Simulation summary

crystal & space group & case & method & remark & result & experimental value \\
\hline
trigonal ordered Hf$_{0.5}$Zr$_{0.5}$As$_{0.5}$P$_{0.5}$ & P-3m1, No. 164 & - & vdW-DF3-opt2 & - & density of states within about 0.2 eV of the Fermi level 0.262 states/eV per atom & - \\
hexagonal Mn$_3$Fe$_2$Si$_3$ & P6$_3$/mcm, No. 193 & Bi atom occupying a Si lattice site, 16.7% Bi & optB88-vdW & - & density of states within about 0.4 eV of the Fermi level 0.809 states/eV per atom; spin polarisation near the Fermi level -35.61 %; net spin moment of the cell 22.59 μB; largest spin moment on one atom 3.198 μB & - \\
tetragonal beryllium oxide & P4$_2$/mnm, No. 136 & - & r2SCAN+D4 & - & theoretical widest gap near the Fermi level 8.150 eV; theoretical gap between filled and empty levels 8.150 eV & BeO (P63mc): band gap = 10.4 eV \\
monoclinic KZrSe$_2$F & P2$_1$/m, No. 11 & (010)-oriented surface, 7.7 Å film & DFT (LDA) & doubtful: it includes the strain energy of another functional's geometry & surface energy 0.57 J/m2 & - \\
Sr4Sb2O & I4mm & - & SevenNet-0 (machine-learned potential) & doubtful & energy of formation -1.59 eV/atom & - \\
rhombohedral MgB$_2$GeO$_6$ & R-3, No. 148 & neutral O vacancy defect, 40-atom cell & DFT-HSE06 & - & mean outward shift of the defect site's first shell of neighbours -0.143 Å; largest shift of a host atom 0.265 Å & - \\
orthorhombic H$_2$MnOCl$_2$ & Pnma, No. 62 & - & DFT-r2SCAN & - & largest spin moment on one atom 4.347 μB & - \\
trigonal SrLaCu$_2$Sb$_2$ & P-3m1, No. 164 & - & DFT-HSE06 & - & density of states within about 0.4 eV of the Fermi level 0.317 states/eV per atom & - \\